elemental silicon-I, zirconium in an interstitial position, charge +1, spin 3/2, about Td symmetry, nucleus: Si with 4 Si at 2.35 to 2.36 Å, 5.96 Å from the atom with the most spin, mean of 12 alike by HSE06 (remark: the isotropic part lacks core polarization) → smallest-magnitude principal value of the ²⁹Si hyperfine tensor -3.25 MHz, intermediate-magnitude principal value of the ²⁹Si hyperfine tensor -3.28 MHz, ²⁹Si A-tensor eigenvalue of greatest magnitude -3.99 MHz